Calculated properties

| formula | case | functional | remark | Marcus barrier for electron capture in charge state +3 [eV] |
|---|---|---|---|---|
| zinc-blende SiC | Si_i, net spin 1 μB at charge +3 and 2 μB at charge +2 | HSE | the spin is unsure; the carrier changes its orbital on the way; depends on the cell's size; such barriers missed their lab check, and real ones can be far lower | 0.28 |